1. Zr$_{2}$ZnAl in Amm2, (010) surface plane, slab thickness = 5.0 Å: BEEF-vdW (remark: doubtful: it includes the strain energy of another functional's geometry) specific surface energy 1.75 J/m2
2. zinc metagermanate ilmenite, substitutional Co impurity at the Zn site, 25% Co doping: r²SCAN net spin magnetic moment per cell 3 μ_B, largest local spin magnetic moment μ$_{spin}$ 2.613 μ_B
3. HfNbIn in I4mm: PET-OMAD-S (machine-learned potential) V/N 20.0 Å^3/atom
4. HgZn$_{4}$S$_{3}$Se$_{2}$ in Imm2, (100) surface plane, slab thickness = 3.9 Å: HISS electron affinity (EA) 3.30 eV
5. Sc$_{4}$AuGa$_{3}$ in P4/mmm, (110) surface plane, slab thickness = 4.7 Å: PBEsol WF 3.78 eV
6. CdZnSeTe in Cc, (010) surface plane, slab thickness = 4.3 Å: PBEsol calculated minimum direct band gap 2.174 eV
7. PdAu$_{2}$Cu$_{2}$Zn$_{2}$ in C2/m, (001) surface plane, slab thickness = 6.3 Å: HSE06 WF 4.56 eV
8. Mg$_{5}$Y in R32, neutral Mg-on-Y antisite defect, 24 atoms per supercell: HSE06 N(E) within ~0.4 eV of E$_{F}$ 0.483 states/eV per atom
9. SrLa$_{4}$Te$_{5}$ in I4/mmm, (100) surface plane, slab thickness = 4.5 Å: MACE-MPA-0 (machine-learned potential) specific surface energy 0.61 J/m2
10. Al4PSb3 in R3m, neutral Sb-on-P antisite, 32-atom cell: DD-r²SCANH+SOC calculated maximum bandgap in the neighbourhood of the Fermi energy 0.945 eV, calculated energy gap between occupied and unoccupied states 0.945 eV
11. Co2CuAl2 in R-3m, neutral Cu vacancy, 35-atom cell: SOGGA11 N(E) within ~0.4 eV of E$_{F}$ 1.104 states/eV per atom, spin polarisation of the electronic states near the Fermi level -39.58 %, net spin magnetic moment per cell 12.76 μ_B, largest local spin magnetic moment μ$_{spin}$ 1.029 μ_B
12. Sr6TaO8 in Fm-3m, Ca substituting for Sr, 1 in 12: r²SCAN N(E) within ~0.4 eV of E$_{F}$ 0.279 states/eV per atom
13. Sr$_{9}$In$_{3}$O$_{2}$ in P$\bar{3}$m1, substitutional Ba impurity at the Sr site (12-fold site), 1 out of 18: PBEsol energy of substitution 0.09 eV
14. Ni$_{3}$Cu$_{2}$Al in P$\bar{3}$m1, (0001) surface plane, slab thickness = 6.2 Å: LDA (remark: doubtful) N(E) within ~0.2 eV of E$_{F}$ 1.179 states/eV per atom
15. Ca$_{4}$Ir$_{4}$RuAu$_{3}$ in P2/m: LDA (remark: doubtful: it includes the strain energy of another functional's geometry) E$_{mix}$ (ref. CaIrAu and CaIrRu, both Imma) -22.49 meV atom⁻¹
16. BaAl2Te4 in P4/nbm, Cs substituting for Ba, 1 in 4: r²SCAN unit-cell edge length a 8.749 Å, cell length c 6.766 Å, average distance from the dopant site to its 8 nearest neighbors 3.772 Å, ΔV$_{atom}$/V$_{atom}$ 2.646 %
17. Sn$_{4}$S$_{3}$Se$_{4}$Te in Pm: PBEsol0 calculated maximum bandgap in the neighbourhood of the Fermi energy 0.845 eV, calculated energy gap between occupied and unoccupied states 0.845 eV
18. Pb$_{7}$S$_{4}$Se$_{3}$ in C2/m, neutral S-on-Se antisite defect (site 1 of 2), 42 atoms per supercell: r²SCAN calculated maximum bandgap in the neighbourhood of the Fermi energy 0.686 eV, calculated energy gap between occupied and unoccupied states 0.686 eV
19. Sn2Ge3Se2Te3 in R3m: MACE-MPA-0 (machine-learned potential) (remark: without LO-TO splitting) highest phonon wavenumber at q = 0 (without LO–TO splitting) 172 cm-1
20. Au$_{4}$Ag$_{4}$Sn in I4/mmm, neutral vacancy on the Au sublattice, 27 atoms per supercell: WC N(E) within ~0.4 eV of E$_{F}$ 0.281 states/eV per atom
21. HfWTi3C5 in R3m, neutral Ti-on-W antisite, 40-atom cell, from the pure elements: r²SCAN+SOC (remark: doubtful: it includes the strain energy of another functional's geometry) formation enthalpy -2.41 eV
22. HgGa2Se2 in C2/m, (010) surface, 5.6 Å film: HSE06 electron affinity (EA) 4.09 eV
23. TaVIr2Ge2 in Pm, neutral Ir-on-Ta antisite (site 2 of 4), 48-atom cell: HSE06 average nearest-neighbor outward relaxation at the defect site 0.001 Å, largest atomic shift in the host crystal 0.059 Å
24. ScVSb, (001) slab, approximately 13 Å thick, indexed in the unit cell of the ordered structure: r²SCAN N(E) within ~0.2 eV of E$_{F}$ 0.719 states/eV per atom
25. SrPb$_{2}$O$_{2}$Cl$_{2}$ in C2/m: LDA calculated minimum direct band gap 2.432 eV
26. ZrCoSi in Pnma, (010) surface, 7.6 Å film: LDA (remark: doubtful: it includes the strain energy of another functional's geometry) specific surface energy 2.78 J/m2
27. Pt$_{2}$Al in I4/mmm, neutral vacancy on the Al sublattice, 27 atoms per supercell: HSE06 N(E) within ~0.4 eV of E$_{F}$ 0.302 states/eV per atom
28. FeRhNi$_{6}$ in P$\bar{6}$m2, neutral vacancy on the Ni sublattice (site 1 of 2), relative to the pure elements, supercell of 24 atoms: r²SCAN formation enthalpy 1.49 eV
29. RuCoNi in C2/m: PBEsol magnetic moment per atom 0.42 μB per atom
30. Zn$_{4}$B$_{6}$O$_{13}$ in I$\bar{4}$3m, substitutional Ga impurity at the Zn site, 1 out of 8: PBEsol net spin magnetic moment per cell 0.938 μ_B, largest local spin magnetic moment μ$_{spin}$ 0.130 μ_B
31. Ga$_{2}$AlAs$_{3}$ in P31m, (10$\bar{1}$0) surface plane, slab thickness = 18.0 Å: HSE06 calculated E$_{g}$ 1.75 eV
32. aluminium (Al) in P4$_{1}$32, (001) surface plane, slab thickness = 6.9 Å: HSE06 calculated E$_{g}$ 0.00 eV [observed: bulk Al (Fm-3m): band gap = 0 eV (a metal, no gap)]